Calculated properties

crystal & space group & case & method & remark & E_f [eV atom⁻¹] \\
\hline
AlSiY & P-62m & - & LDA & doubtful: it includes the strain energy of another functional's geometry & -0.63 \\
As3PSb4Sc8 & I4/mmm & - & HSE06 & - & -1.30 \\
CLa6N2 & P-1 & - & HSE06 & doubtful: it includes the strain energy of another functional's geometry & -0.66 \\
CoTeI & Pmmn & sheet, 1 layer & r²SCAN+rVV10 & - & -0.22 \\
As5Ga7Sb2 & R3m & - & r2SCAN & - & -0.36 \\
La5GaSe4 & I4/m & - & HSE06 & doubtful: it includes the strain energy of another functional's geometry & -1.93 \\
La2Pd6Al & P-3m1 & - & MS-B86bl & doubtful: it includes the strain energy of another functional's geometry & -0.86 \\
Au7Pd3 & C2/m & - & MACE-MPA-0 (machine-learned potential) & - & -0.08 \\
I6KLaLiNa & R3 & - & MACE-MPA-0 (machine-learned potential) & - & -1.55 \\
Sc3Si & Pnma & - & HSE06 & doubtful: it includes the strain energy of another functional's geometry & -0.53 \\
AuSb2Sn & I-42d & - & r²SCAN+D3(BJ) & doubtful: it includes the strain energy of another functional's geometry & 0.04 \\
As2BaIrNi & I-4m2 & - & MACE-MPA-0 (machine-learned potential) & - & -0.61 \\
Ge3MoPt2 & Pmc21 & - & PBEsol & - & -0.43 \\
GaHKP & P3m1 & - & LDA & doubtful: it includes the strain energy of another functional's geometry & -0.43 \\
Ge3In8O4Si & C2 & - & PBEsol & - & -0.45 \\
Hf2MoSi2Ta & Pmn21 & - & LDA & doubtful: it includes the strain energy of another functional's geometry & -0.76 \\